Task: estimate the AM05 result for a neutral Ir-on-In antisite in IrZnIn2 (P63/mmc) (32-atom cell).
Answer: electronic density of states near the Fermi level (within about 0.4 eV) 0.339 states/eV per atom

Q: What does hybrid DFT (HSE06) give for a Co4In5Ni(1 1 0) slab (P4/mmm) (8.7 Å thick layer)?
A: The calculated VBM–CBM gap is 0.00 eV.

Q: What does hybrid DFT (HSE06) give for SiGeC4N8 (P-43m)?
A: The calculated VBM–CBM gap is 5.63 eV.

Task: estimate the hybrid DFT (HSE06) result for the I_S defect in ordered Cs2S0.5Se0.5 (R-3m) (1/4 substitution).
Answer: highest spin moment of any atom 0.007 μB

Task: estimate the PET-OMat-S (machine-learned potential) result for Ag3IrY4 (P4/mmm).
Answer: formation energy -0.48 eV per atom

Task: estimate the DFT (PBEsol) result for the Fe_Ni defect in NiSi (nickel monosilicide) (Pmmn) (1/16 substitution).
Answer: substitution energy E_sub -0.09 eV

Task: estimate the vdW-DF2 result for the (010) surface of Ti6WAl5 (Cmmm) (18.5 Å film).
Answer: work function 4.54 eV

Q: What does WC give for an ordered Cd0.4Zn0.6Se(11-20) slab (R3m) (4.1 Å thick layer)?
A: The E_vac − E_CBM is 3.49 eV.

Q: What does DFT (r2SCAN) give for the neutral V_Ti defect in Rh9Ti2Zn (P4/mmm) (48-site supercell, all Δμ = 0 relative to the elemental phases)?
A: The formation energy is 4.79 eV.

Q: What does DFT (LDA) give for AgO (P42/mmc)?
A: The electronic density of states near the Fermi level (within about 0.4 eV) is 0.481 states/eV per atom, the C11 is 158.4 GPa, the C12 is 94.69 GPa, the C13 is 139.0 GPa, the C33 is 254.6 GPa and the C44 is 2.08 GPa.

Q: What does DFT (PBEsol) give for a Rh2TaZn(1 0 0) slab (I4/mmm) (6.1 Å thick layer)?
A: The calculated VBM–CBM gap is 0.00 eV.

Task: estimate the DFT (r2SCAN) result for the Ag_Sr defect in SrWO4 (strontium tungstate) (C2/c) (1/4 substitution).
Answer: unit-cell edge length a 7.536 Å, lattice constant b 11.70 Å, lattice parameter c 5.409 Å, average distance from the dopant site to its 8 nearest neighbors 2.546 Å and per-atom volume change ΔV/V0 -2.945 %

Q: What does DFT (r2SCAN) give for an orthorhombic silver indium selenide(1 0 0) slab (7.3 Å thick layer)?
A: The surface energy γ is 0.31 J/m2.

Q: What does DFT (r2SCAN) give for an ordered Ta0.5Nb0.5C(0 0 1) slab (I4_1/amd) (4.4 Å thick layer)?
A: The electronic density of states near the Fermi level (within about 0.2 eV) is 0.338 states/eV per atom.

Task: estimate the DFT (r2SCAN) result for an ordered Ga0.5Al0.5As(11-20) slab (P-3m1) (11.2 Å thick layer).
Answer: electronic density of states near the Fermi level (within about 0.2 eV) 0.323 states/eV per atom

Task: estimate the DFT (LDA) result for BiBr6HgRb (P312).
Answer: calculated VBM–CBM gap 2.37 eV

Task: estimate the DFT (PBEsol) result for Ti5Pd (Cmmm).
Answer: electronic density of states near the Fermi level (within about 0.4 eV) 1.443 states/eV per atom

Q: What does DFT (r2SCAN) give for an AuBiNiSn(11-20) slab (P3m1) (8.4 Å thick layer)?
A: The mean nearest-neighbour distance is 2.603 Å, the z_max − z_min of the slab's atomic positions is 6.603 Å and the shortest nearest-neighbor distance is 2.533 Å.

Task: estimate the DFT (r2SCAN) result for the (010) surface of RhCu5 (C2/m) (5.4 Å film).
Answer: surface energy γ 1.91 J/m2

Q: What does DFT (r2SCAN) give for ordered Mg0.25Cd0.75S0.25Se0.75 (P1)?
A: The volume is 27.3 Å3/atom.

Task: estimate the hybrid DFT (HSE06) result for YFeGe2 (R-3m) (remark: not the ground state).
Answer: electronic density of states near the Fermi level (within about 0.2 eV) 0.315 states/eV per atom, spin polarization ratio near the Fermi energy -28.16 % and highest spin moment of any atom 2.297 μB

Q: What does hybrid DFT (HSE06) give for an ordered Sn0.2Ge0.8Se0.4Te0.6(11-20) slab (R3m) (8.3 Å thick layer)?
A: The mean nearest-neighbour distance is 2.692 Å, the z_max − z_min of the slab's atomic positions is 6.656 Å and the shortest nearest-neighbor distance is 2.500 Å.

Q: What does HISS give for a Mn3SiTa2(10-10) slab (P6_3/mmc) (8.3 Å thick layer)?
A: The electronic density of states near the Fermi level (within about 0.2 eV) is 0.368 states/eV per atom and the highest spin moment of any atom is 4.173 μB.

Q: What does PET-MAD-S 1.6 (machine-learned potential) give for Pt4Ta (I4/m)?
A: The Voigt–Reuss–Hill shear modulus is 89.01 GPa, the Young's modulus (Voigt–Reuss–Hill average) is 234.1 GPa, the C11 is 311.0 GPa, the C12 is 143.8 GPa, the C13 is 173.1 GPa and the C33 is 295.3 GPa.